Within a tunnelling model on r²SCAN (VASP, relaxed, spin orbit: False), substitutional In on Si site 4 (2 Ti and 4 Si neighbors) in layer 2 of the a-Ti0.50Si0.50/Si interface (sample 3) is found to have a log10(ρc [Ω·cm²]) of -8.61. B for Si in plane 3 (site 4, with 4 Si as neighbours) at a contact of amorphous Ti0.50Si0.50 on Si, sample 14 was studied in a tunnelling model on r²SCAN (VASP, relaxed), where its log10(ρc [Ω·cm²]) equals -9.10.